Calculated properties

Within r2SCAN on r2SCAN+rVV10 geometries, a surface Al atom (bonded to F and 3 N; 1.7 Å below the adsorbate-free surface's top heavy atom; one of 2 alike) beside intact adsorbed HfCl4 on F/AlN(0001) at θ = 0.75 F per surface Al (surface concentration Γ = 1.00 nm⁻²) (remark: the slab has an unscreened polarization field; a bond of the surface opens) is found to have a Bader charge of Al (ground state) of 2.43 e, a Bader charge of Al (with the core hole, counting its charge) of 2.77 e and a range of the initial-state Al 2p3/2 shifts over the like atoms (highest less lowest) of 0.54 eV. An Al atom (bonded to 2 C and Cl, and to O of the surface) of intact adsorbed AlMe2Cl on hydroxylated α-Al2O3(0001), with 15.3 bridging OH per nm² (coverage 0.73 per nm²) was studied in r2SCAN on r2SCAN+rVV10 geometries, where its Bader charge of Al (ground state) equals 2.35 e, its Bader charge of Al (with the core hole, counting its charge) equals 2.48 e and its adsorbate's gain of Bader electrons with the core hole (which overstates the charge transfer) equals 0.17. A surface Al atom (bonded to 2 Al, and to C, N and Si of the adsorbate; 2.1 Å above the adsorbate-free surface's top heavy atom) beside the adsorbed product of the step SiMe3* → SiMe2* + Me* (earlier: SiMe3(NMe2) dissociates at its bond to NMe2) on pristine aluminum (111) substrate (surface concentration Γ = 0.91 nm⁻²) was studied in r2SCAN on r2SCAN+rVV10 geometries (remark: the product may have lower forms), where its Bader charge of Al (ground state) equals 1.92 e and its Bader charge of Al (with the core hole, counting its charge) equals 0.66 e. an Al atom inserted into amorphous AlN (q = +3, average of the lowest-energy sites of the cells) was studied in r²SCAN (remark: a learned potential made the glass), where its Bader charge of Al equals 2.49 e and its net spin moment equals 0 μB. An Al atom (in AlCl3HHfO2; bonded to 2 O, and to 2 O of the surface) of the adsorbed product of the step Al-O-H* + HfCl4 → Al-O-HfCl3* + HCl (earlier: AlMe3 monomer binds at O-H and loses Me as CH4, then H2O replaces the grafted group's Me with OH, releasing CH4 (twice)) on α-cristobalite SiO2(101) with 4.9 single silanols per nm² (coverage 0.61 per nm²) was studied in r2SCAN on r2SCAN+rVV10 geometries (remark: the product may have lower forms), where its Bader charge of Al (ground state) equals 2.49 e, its Bader charge of Al (with the core hole, counting its charge) equals 2.99 e and its adsorbate's gain of Bader electrons with the core hole (which overstates the charge transfer) equals 0.24. an Al atom inserted into amorphous Ru<sub>46</sub>W<sub>28</sub>N<sub>26</sub> (seeded in the largest open-volume sites and relaxed, site-averaged) was studied in r²SCAN (remark: a learned potential made the glass), where its Bader charge of Al (at the easiest hop's saddle) equals 2.20 e, its Bader volume of Al (at the easiest hop's saddle) equals 5.0 Å³, its magnetic moment of Al (at the easiest hop's saddle) equals 0.0 μB and its distance from Al to its nearest atom (at the easiest hop's saddle) equals 1.89 Å. An Al atom (in CH3Al; bonded to C, and to 3 Ru of the surface) of reacted AlMe2Cl (split into CH3Al (on Ru), CH3 (on Ru) and Cl (on Ru)) on bare Ru(0001) (coverage 0.99 per nm²) was studied in r2SCAN on r2SCAN+rVV10 geometries (remark: other products may be lower), where its Bader charge of Al (ground state) equals 1.77 e, its Bader charge of Al (with the core hole, counting its charge) equals 0.79 e and its adsorbate's gain of Bader electrons with the core hole (which overstates the charge transfer) equals 1.82. A surface Al atom (bonded to 6 Ru and 4 Al, and to W of the adsorbate; 0.1 Å below the adsorbate-free surface's top heavy atom; one of 2 alike) beside reacted WCl5 (split into Cl3W (on Al and Ru) and 2 × Cl (on Al and Ru)) on bare, unpassivated (110) RuAl (surface concentration Γ = 1.00 nm⁻²) was studied in r2SCAN on r2SCAN+rVV10 geometries (remark: other products may be lower), where its Bader charge of Al (ground state) equals 1.85 e, its Bader charge of Al (with the core hole, counting its charge) equals 0.39 e and its range of the initial-state Al 2p3/2 shifts over the like atoms (highest less lowest) equals 0.08 eV. An Al atom (bonded to 4 O at 1.76 to 1.79 Å; 5.3 Å into the amorphous Al2O3 from the electrode's outer plane) in a stack of a-Al<sub>2</sub>O<sub>3</sub> with W(110) top and bottom electrodes was studied in r²SCAN (remark: one small model of the interface; the stack has a lower, rebuilt form), where its Bader charge of Al (ground state) equals 2.58 e and its gain of electrons on the atom with a core hole (in the bands within about 1 eV of the Fermi level) equals 0.01. an extra Al atom in densified amorphous SiO2 (charge 0, mean over cells) was studied in r²SCAN (remark: the glass is a bond-switching model), where its Bader charge of Al (at the start of migration) equals 2.12 e, its net spin moment (at the start of migration) equals 1 μB, its distance from Al to its nearest atom (at the start of migration) equals 1.71 Å and its strain energy of the glass (at the start of migration) equals 9.95 eV. Within r2SCAN on r2SCAN+rVV10 geometries, a surface Al atom (bonded to 6 Ni and 4 Al, and to F of the adsorbate; 0.1 Å above the adsorbate-free surface's top heavy atom; Al-Ni 2.46 to 2.65 Å, Al-Al 2.75 to 2.99 Å, Al-adsorbate F 1.87 Å; one of 2 alike) beside reacted SF6 (split into F3S (on Ni) and 3 × F (on Al)) on bare, unpassivated (110) NiAl (surface concentration Γ = 1.08 nm⁻²) (remark: other products may be lower) is found to have a Bader charge of Al (ground state) of 1.78 e and a Bader charge of Al (with the core hole, counting its charge) of 0.41 e. Within r²SCAN, Ga-site Al at the (111) ISF in GaN (gallium nitride) (F-43m) (defect charge of 0) is found to have a Bader charge of Al (on the site nearest the fault plane) of 2.50 e, a distance from Al to its nearest atom (on the site nearest the fault plane) of 1.897 Å, a Bader charge of Al (far from the fault) of 2.49 e, a distance from Al to its nearest atom (far from the fault) of 1.896 Å and a relaxation volume (far from the fault) of -2.0 Å³.